Compound  Symmetry  System  Functional  Remark  Calculated band gap [eV]
LaAu3Ge  Cm  -  r²SCAN  -  0.0
ordered Sr$_{0.25}$Ba$_{0.75}$S  P4/mmm  -  r2SCANh  -  3.2
ordered LiSr$_{0.5}$Ca$_{0.5}$Bi  P-3m1  same cell size and shape as Li$_{2}$SrCaSb$_{2}$  r²SCAN  -  0.7
TaIr  Pnma  -  rSCAN  doubtful: it relaxed to a cell whose proportions differ from the given one's by over 8%  0.0
BaSrCuZn  R3m  same cell size and shape as BaSrPtZn  HSE06  -  0.0
PrIrPt  Imma  -1% [100] uniaxial strain  MVS  -  0.0
CdZn$_{4}$Al$_{2}$  C2/m  -  optPBE-vdW  -  0.0
AuMnS2  R-3m  on the lattice of AuCoS2  LDA  -  0.0
SrCu$_{3}$Si$_{2}$  P6/mmm  -  HISS  -  0.0
Hf$_{3}$S$_{2}$SeTe$_{3}$  R3  -  HISS  doubtful  0.5
MgZn4Se3Te2  R3m  +2% biaxial strain in the (0001) plane  HSE06  -  1.6
FrAu$_{3}$Se$_{2}$  C2/m  -  r2SCAN0  -  3.3